According to DFT (PBEsol), gallium-site germanium (Ge<sub>Ga</sub>) (site 2 of 6) in Ga<sub>6</sub>AlSb<sub>7</sub> (space group Cm) (substituted fraction x = 1/18) (remark: doubtful) has a ΔE<sub>sub</sub> of 0.8 eV. According to DFT-LDA, tin-site lead (Pb<sub>Sn</sub>) (next to 6 Nb and 6 Sn) in TiNbCSn (space group P-6m2) (substituted fraction x = 1/8) has a D(E) averaged from about 0.4 eV below to about 0.4 eV above E<sub>F</sub> of 0.549 states/eV per atom.